DFT results

formula; symmetry; method; result
Bi2FeIrO8; Cmmm; r2SCAN+U; "Ir–O nearest-neighbor distance 1.91 Å; Fe–O nearest-neighbor distance 1.98 Å; Bi–O nearest-neighbor distance 2.16 Å"
K3Ce3CdS8; #12; r2SCAN+rVV10; "Cd–S nearest-neighbor distance 2.73 Å; Ce–S nearest-neighbor distance 2.74 Å; K–S nearest-neighbor distance 3.20 Å"
Tl2OsCl4F2; C2/m; r2SCAN+rVV10; "Os–F nearest-neighbor distance 1.91 Å; Os–Cl nearest-neighbor distance 2.35 Å; Tl–F nearest-neighbor distance 2.91 Å"
NbFeCoIn; #216; r2SCAN; "Co–In nearest-neighbor distance 2.68 Å; Fe–In nearest-neighbor distance 2.68 Å; Nb–Fe nearest-neighbor distance 2.68 Å"
Li2Mg3Ir2Al; P-4m2; r2SCAN; "Ir–Al nearest-neighbor distance 2.63 Å; Mg–Ir nearest-neighbor distance 2.63 Å; Li–Mg nearest-neighbor distance 2.67 Å"
MgHfZrAg; #99; r2SCAN; "Mg–Ag nearest-neighbor distance 2.84 Å; Hf–Ag nearest-neighbor distance 2.99 Å; Hf–Zr nearest-neighbor distance 3.08 Å"
CaBePu2N4; Cmcm; r2SCAN; "Be–N nearest-neighbor distance 1.66 Å; Pu–N nearest-neighbor distance 2.24 Å; Ca–N nearest-neighbor distance 2.64 Å"
Rb3Ca2PaTe6; #12; r2SCAN+rVV10; "Pa–Te nearest-neighbor distance 3.02 Å; Ca–Te nearest-neighbor distance 3.19 Å; Rb–Te nearest-neighbor distance 3.59 Å"
Ti5Co; #194; r2SCAN; "Ti–Co nearest-neighbor distance 2.43 Å; closest Ti–Ti contact distance 2.62 Å"
TcPO5; #15; r2SCAN; "P–O nearest-neighbor distance 1.50 Å; Tc–O nearest-neighbor distance 1.81 Å"
SrCa2SnH2; #63; r2SCAN; "Ca–H nearest-neighbor distance 2.22 Å; Sr–H nearest-neighbor distance 2.41 Å; Ca–Sn nearest-neighbor distance 3.35 Å"
Ca5In3; #140; r2SCAN; "closest In–In contact distance 2.86 Å; Ca–In nearest-neighbor distance 3.26 Å"
Ba2RhIrZn6; R-3m; r2SCAN; "Ir–Zn nearest-neighbor distance 2.45 Å; Rh–Zn nearest-neighbor distance 2.45 Å; Ba–Zn nearest-neighbor distance 3.41 Å"
NaGeNbO5; #15; r2SCAN; "Ge–O nearest-neighbor distance 1.75 Å; Nb–O nearest-neighbor distance 1.94 Å; Na–O nearest-neighbor distance 2.33 Å"
Ni4PdPt4; #139; r2SCAN; "closest Ni–Ni contact distance 2.60 Å; Ni–Pt nearest-neighbor distance 2.62 Å; Pd–Pt nearest-neighbor distance 2.62 Å"
Li2CuPdF6; #1; r2SCAN; "Li–F nearest-neighbor distance 1.86 Å; Cu–F nearest-neighbor distance 1.91 Å; Pd–F nearest-neighbor distance 2.16 Å"
Hf3Cr2Ga6; #59; r2SCAN; "Cr–Ga nearest-neighbor distance 2.56 Å; closest Ga–Ga contact distance 2.58 Å; Hf–Ga nearest-neighbor distance 2.72 Å"
Ba3SrGa3; P63/mmc; r2SCAN; "closest Ga–Ga contact distance 2.49 Å; Ba–Ga nearest-neighbor distance 3.36 Å; Sr–Ga nearest-neighbor distance 3.74 Å"
La2Co3NiAs4; P-4m2; r2SCAN; "Co–As nearest-neighbor distance 2.35 Å; Ni–As nearest-neighbor distance 2.46 Å; La–As nearest-neighbor distance 3.16 Å"
Sc6InGa; #200; r2SCAN; "closest Sc–Sc contact distance 2.76 Å; Sc–Ga nearest-neighbor distance 3.13 Å; Sc–In nearest-neighbor distance 3.15 Å"
TbRh2Ge2; #139; r2SCAN; "Rh–Ge nearest-neighbor distance 2.44 Å; Tb–Ge nearest-neighbor distance 3.17 Å"
RbNaPH; #156; r2SCAN+rVV10; "P–H nearest-neighbor distance 1.44 Å; Na–P nearest-neighbor distance 2.89 Å; Rb–H nearest-neighbor distance 3.00 Å"
Hf2(PO4)2(SeO4); #9; r2SCAN; "P–O nearest-neighbor distance 1.52 Å; Se–O nearest-neighbor distance 1.62 Å; Hf–O nearest-neighbor distance 1.97 Å"
Sc2Pt2Ag; #127; r2SCAN; "Sc–Pt nearest-neighbor distance 2.70 Å; Pt–Ag nearest-neighbor distance 2.90 Å"